Task: estimate the MACE-MPA-0 (machine-learned potential) result for orthorhombic Pt$_3$Pd$_2$In (Fddd) (pressurized to 5 GPa).
Answer: V/N 16 Å³/atom

Q: What does PET-OMat-S+D3(BJ) (machine-learned potential) give for triclinic In$_5$SnSb$_2$AsTe (P1) (under biaxial strain of +1% in the (001) plane)?
A: The V/N is 35 Å³/atom.